First-principles data

AlGaO<sub>3</sub> in R-3, substitutional lead impurity at the gallium site (Pb<sub>Ga</sub>), 1 in 8 by PBE+D3 (remark: doubtful: it includes the strain energy of another functional's geometry) => substitutional energy 4.55 eV
AlSnZr<sub>6</sub> in Pm-3, substitutional zinc impurity at the aluminum site (Zn<sub>Al</sub>), 1 in 4 by PET-MAD-S 1.6 (machine-learned potential) => substitutional energy 0.71 eV
Hf<sub>5</sub>S<sub>6</sub>Se<sub>4</sub> in P3m1, substitutional yttrium impurity at the hafnium site (Y<sub>Hf</sub>) (site 4 of 5), 1 in 15 by PBE+D3(BJ) => substitutional energy 0.24 eV
CGe<sub>3</sub>Si<sub>2</sub> in P3m1, substitutional bismuth impurity at the germanium site (Bi<sub>Ge</sub>) (next to 3 Ge and 1 Si), 1 in 12 by DFT (PBEsol) => substitutional energy 1.69 eV
tetragonal WSi2 in I4/mmm, Ge substituting for Si, 1 in 18 by PET-OMat-S (machine-learned potential) => substitutional energy 0.74 eV
GeNi<sub>4</sub>Si in Pmn2<sub>1</sub>, substitutional aluminum impurity at the silicon site (Al<sub>Si</sub>), 1 in 4 by AM05 (remark: doubtful: it includes the strain energy of another functional's geometry) => substitutional energy 0.23 eV
Pb<sub>3</sub>S<sub>2</sub>Se in I4/mmm, substitutional chlorine impurity at the selenium site (Cl<sub>Se</sub>), 1 in 5 by DFT-LDA (remark: doubtful: it includes the strain energy of another functional's geometry) => substitutional energy -0.49 eV
As<sub>2</sub>GaIn<sub>2</sub>P in P3m1, substitutional silicon impurity at the indium site (Si<sub>In</sub>) (next to 3 As and 1 P), 1 in 8 by DFT-LDA (remark: doubtful: it includes the strain energy of another functional's geometry) => substitutional energy 0.59 eV